{"compound": "clean Pt(111) surface", "system": "one impact of a neutral 4 eV Xe atom, target at 0 K, bombarded at 45° to the normal, line of incidence 1.71 and 0.47 Å from two Pt atoms in the top surface plane", "method": "r2SCAN molecular dynamics", "remark": "not checked against measurements; one trajectory, not a mean", "number of the slab's bonds left broken": 0.00}